{"formula": "(100)-oriented TaNiAl2 surface", "sg": "No. 119", "case": "d_slab = 7.5 Å", "xc": "LDA", "density of states within about 0.2 eV of the Fermi level [states/eV per atom]": 0.792}
{"formula": "CdHgSe2", "sg": "No. 115", "case": "neutral interstitial fluorine atom, relative to the pure elements, supercell of 32 atoms", "xc": "AM05", "remark": "doubtful: it includes the strain energy of another functional's geometry", "defect formation energy [eV]": -1.36}
{"formula": "(110)-oriented K6Cl5Br surface", "sg": "No. 10", "case": "d_slab = 3.9 Å", "xc": "PBE+D3", "remark": "doubtful: it includes the strain energy of another functional's geometry", "surface energy [J/m²]": 0.39}
{"formula": "TaWGe2Si2", "sg": "Amm2", "xc": "PBEsol", "lattice constant a [Å]": 4.645, "lattice constant b [Å]": 4.647, "lattice constant c [Å]": 8.129, "density [g/cm³]": 10.72, "mean distance to the nearest neighbour [Å]": 2.670, "shortest distance between two atoms [Å]": 2.668}
{"formula": "anduoite (ruthenium diarsenide)", "xc": "PBEsol", "energy of formation [eV per atom]": -0.42}
{"formula": "Na2Pt", "sg": "P63/mmc", "case": "(10-10) surface, 12.7 Å film", "xc": "PBEsol", "remark": "doubtful", "surface energy [J/m²]": 0.41}
{"formula": "LaAgCoGe2", "sg": "I-4m2", "case": "(100) surface, 8.4 Å film", "xc": "MACE-MPA-0 (machine-learned potential)", "surface energy [J/m²]": 0.98}
{"formula": "(001)-oriented PtCu2 surface", "sg": "No. 139", "case": "d_slab = 4.9 Å", "xc": "LDA", "remark": "doubtful: it includes the strain energy of another functional's geometry", "surface energy [J/m²]": 2.11}
{"formula": "Zr2TiSe6", "case": "two-dimensional structure", "xc": "LDA", "electron affinity [eV]": 5.55}
{"formula": "InGa3Te4", "sg": "No. 121", "xc": "r2SCAN", "mean electron mass [electron masses]": 0.33}
{"formula": "BiSb3Se3Te3", "sg": "No. 8", "case": "substitutional phosphorus on the selenium site (next to 3 Bi and 3 Sb), 1 out of 9", "xc": "PBE+D3(BJ)", "remark": "doubtful", "net spin moment of the cell [μB]": 0.464, "largest spin moment on one atom [μB]": 0.021}
{"formula": "(100)-oriented In2Ga2AlAs5 surface", "sg": "No. 44", "case": "d_slab = 4.1 Å", "xc": "PBE", "computed smallest direct gap [eV]": 1.353}